First-principles data

VPtSi (F-43m)
functional: PBE
DOS within ~0.2 eV of EF: 0.762 states/eV per atom
average electron speed at the Fermi level: 1.698 10⁵ m/s
spin polarisation in the vicinity of the Fermi level: 96.65 %
maximum site-projected spin moment: 0.939 μ_B

ZrNi2 (Fd-3m)
functional: LDA
DOS within ~0.2 eV of EF: 1.020 states/eV per atom

Ti5CN4 (C2/m), shear strain of +0.75% between the [001] and [010] directions
functional: r2SCAN
DOS within ~0.2 eV of EF: 0.348 states/eV per atom
strain energy Es: 0.369 meV atom⁻¹
shear stress τ: 1.620 GPa

CrNiBr6, sheet
functional: PBE
DOS within ~0.2 eV of EF: 0.787 states/eV per atom
spin polarisation in the vicinity of the Fermi level: -72.20 %
maximum site-projected spin moment: 2.917 μ_B

GeBiSbTe4 (R3m), biaxially strained by -2% in the (0001) plane
functional: PBEsol
remark: doubtful
DOS within ~0.2 eV of EF: 0.279 states/eV per atom

TaWS3Se (P3m1)
functional: LDA
DOS within ~0.2 eV of EF: 0.411 states/eV per atom

IrCu (P-6m2)
functional: LDA
DOS within ~0.2 eV of EF: 1.144 states/eV per atom
average electron speed at the Fermi level: 3.069 10⁵ m/s

Ni4GeSi3 (Pm), biaxially strained by -1.5% in the (001) plane
functional: PBEsol
DOS within ~0.2 eV of EF: 0.289 states/eV per atom